First-principles data

We ran r²SCAN+SOC on Pt5Cd (P4/mmm, no. 123) and found that its density of states within about 0.2 eV of the Fermi level is 1.111 states/eV per atom.

When Zr3CuAl3Ge2 (P-62m, no. 189) is calculated with optB88-vdW (remark: doubtful: the average over energy may be far from the value at the Fermi level itself, and can even change the other way), the density of states within about 0.2 eV of the Fermi level is 0.322 states/eV per atom.

We ran vdW-DF-cx on Ag4CaP2 (R-3m, no. 166) and found that its density of states within about 0.2 eV of the Fermi level is 0.104 states/eV per atom.

When SrRuP (P4/nmm, no. 129) ((001)-plane biaxial strain: -1.6%) is calculated with PBEsol, the density of states within about 0.2 eV of the Fermi level is 0.581 states/eV per atom, the energy relative to the unstrained cell is 6.576 meV/atom and the mean in-plane stress, positive in tension is -2.818 GPa.